First-principles data

- CuS3O9 in Cc, #9: r2SCAN meta-GGA electron effective mass along [001] 14 m_0
- Y6Mg5Al in Cmmm: r2SCAN meta-GGA average volume per atom 26.9 Å³ per atom
- Sc3Cu4Sn4 in Immm, #71: r2SCAN meta-GGA mean interband ε″ (800–2500 nm) 24
- MgCoF5 in C2/c, #15: HSE06 hybrid DFT calculated band-gap energy 4.22 eV
- HfNb in Imma, #74: r2SCAN meta-GGA spectral width of the indefinite-permittivity range 0.00 eV, mean interband ε″ (800–2500 nm) 49
- CrCoIr6 in P-6m2: r2SCAN meta-GGA average net Bader charge per Cr atom 1.11 e, average net Bader charge per Co atom 0.63 e, average net Bader charge per Ir atom -0.29 e
- SrRuAsF in P4/nmm, #129: r2SCAN meta-GGA small-sphere absorption in water over the 400–700 nm range 15 μm²/μm³, small-sphere absorption in water over the 700–1350 nm range 3.4 μm²/μm³
- KNbBr6 in C2/c, #15: r2SCAN + SOC valence-band spin-splitting energy 0.00 meV, valence-band spin-splitting coefficient α 0.00 eV Å, conduction band spin-splitting energy 0.00 meV, conduction band spin splitting parameter α_c 0.00 eV Å
- TiNiIrGa in I-4m2: r2SCAN meta-GGA D(E_F) 0.19 per eV per atom
- ZnTi2Se4 in Fd-3m, #227: r2SCAN + SOC Ti orbital moment for magnetization along the a axis -0.015 μ_B
- Ni2ZnIn in Fm-3m, #225: r2SCAN meta-GGA occupation n_3d per Ni atom 9.0, band center ε_3d − E_F of occupied Ni states -1.76 eV, occupation n_3d per Zn atom 10, band center ε_3d − E_F of occupied Zn states -7.50 eV, occupation n_5s per In atom 1.3, band center ε_5s − E_F of occupied In states -6.84 eV
- LaAg2In2 in I4/mmm: r2SCAN meta-GGA small-sphere absorption in water over the 400–700 nm range 25 μm²/μm³, small-sphere absorption in water over the 700–1350 nm range 6.7 μm²/μm³
- BaLa3Se4 in Cmmm, #65: r2SCAN+rVV10 Ba 5d projected DOS at the Fermi level (states/eV per Ba atom) 0.43, La 5d projected DOS at the Fermi level (states/eV per La atom) 0.80, La 4f projected DOS at the Fermi level (states/eV per La atom) 0.19, Se 4p projected DOS at the Fermi level (states/eV per Se atom) 0.055
- pyrite-type PdAs2: r2SCAN meta-GGA D(E_F) 0.15 per eV per atom
- Y3PtAl3Sn2 in P-62m, #189: r2SCAN meta-GGA mean Bader atomic volume of yttrium 16.5 Å3, mean Bader atomic volume of platinum 36.3 Å3, mean Bader atomic volume of aluminum 13.5 Å3, mean Bader atomic volume of tin 35.5 Å3
- Zr2MnRh in P4/mmm, #123: r2SCAN meta-GGA heat of formation -0.40 eV/atom